Simulation summary

SmLi3Sb2 [P-3m1]
functional: DFT (r2SCAN)
real dielectric function ε_1(633 nm): 10
imaginary part of the dielectric function at 633 nm: 14

Al3PtMg [P21/m]
functional: DFT (r2SCAN)
real dielectric function ε_1(633 nm): -11
imaginary part of the dielectric function at 633 nm: 22

NiCa3 [Cmcm]
functional: r2SCAN+rVV10
real dielectric function ε_1(633 nm): -10
imaginary part of the dielectric function at 633 nm: 12

ZnIr2Ti [Fm-3m]
functional: DFT (r2SCAN)
real dielectric function ε_1(633 nm): 7.3
imaginary part of the dielectric function at 633 nm: 34

GaFeU [P-62m]
functional: DFT (r2SCAN)
real dielectric function ε_1(633 nm): -1.4
imaginary part of the dielectric function at 633 nm: 26

MgZrGa2 [P4/mmm]
functional: DFT (r2SCAN)
real dielectric function ε_1(633 nm): 8.7
imaginary part of the dielectric function at 633 nm: 24

ScNdSi [I4/mmm]
functional: DFT (r2SCAN)
real dielectric function ε_1(633 nm): 2.5
imaginary part of the dielectric function at 633 nm: 19

AuAgLa4N [Cmcm]
functional: DFT (r2SCAN)
real dielectric function ε_1(633 nm): -2.7
imaginary part of the dielectric function at 633 nm: 16

BiRhLa [P-62m]
functional: DFT (r2SCAN)
real dielectric function ε_1(633 nm): 12
imaginary part of the dielectric function at 633 nm: 20

CrFe [P4/nmm]
functional: DFT (r2SCAN)
real dielectric function ε_1(633 nm): 9.6
imaginary part of the dielectric function at 633 nm: 33

ScNiPd [C2/m]
functional: DFT (r2SCAN)
real dielectric function ε_1(633 nm): -0.87
imaginary part of the dielectric function at 633 nm: 22

Zn2RuLa [P21/m]
functional: DFT (r2SCAN)
real dielectric function ε_1(633 nm): 0.92
imaginary part of the dielectric function at 633 nm: 18

Ta3Nb2W3 [Immm]
functional: DFT (r2SCAN)
real dielectric function ε_1(633 nm): -1.7
imaginary part of the dielectric function at 633 nm: 22

Mo2W5V4 [C2/m]
functional: DFT (r2SCAN)
real dielectric function ε_1(633 nm): -1.3
imaginary part of the dielectric function at 633 nm: 25

Y12Zn6Sn [Im-3]
functional: DFT (r2SCAN)
real dielectric function ε_1(633 nm): -3.4
imaginary part of the dielectric function at 633 nm: 21

BaYPd2As2 [P-3m1]
functional: DFT (r2SCAN)
real dielectric function ε_1(633 nm): 4.5
imaginary part of the dielectric function at 633 nm: 16